Q: What does transition-state theory on rev-vdW-DF2//r2SCAN+rVV10 give for dicarbonyl(methylcyclopentadienyl)(nitrosyl)molybdenum adsorbed on amorphous SiO<sub>2</sub> with 4.1 OH/nm² (1.45 nm² supercell, gas pressure 10 Pa) (remark: not checked against measurements; one patch of a glass that a learned potential made; the slab has a lower form)?
A: The log10 of the equilibrium fractional coverage by the intact molecule at 250 °C, ignoring reactions is -6.1.

Q: What does r2SCAN with a full core hole give for an O atom (neighbours Ga at 1.89 Å (which has 4 O), Ga at 1.91 Å (5 O), Zn at 2.14 Å (4 O), In at 2.29 Å (6 O)) in amorphous In-Ga-Zn oxide (In:Ga:Zn = 1:2:1) (defect-free, quenched sample 3, 1 eV broadening, energy scale calibrated to ZnO's measured peak) (remark: not checked against measurements; a learned potential made the glass)?
A: The cross section at the 1st of 4 maxima in the O K-edge NEXAFS spectrum is 1.43 Mb, the O K-edge XAS peak cross-section (peak 2 of 4) is 0.80 Mb, the photoabsorption cross-section σ at the 3rd of 4 O K-edge peaks is 0.62 Mb and the O K-edge XAS peak cross-section (peak 4 of 4) is 0.40 Mb.